Q: What does DFT-HSE06 give for As₂Ga₇N₃Sb₂ (space group P1)?
A: The mean distance from Sb to its 4 nearest neighbours is 2.585 Å.

Q: What does DFT-PBEsol give for BiPSb₂Sn₂Zn₂ (space group C2)?
A: The mean distance from Sb to its 4 nearest neighbours is 2.720 Å and the mean distance from Bi to its 4 nearest neighbours is 2.826 Å.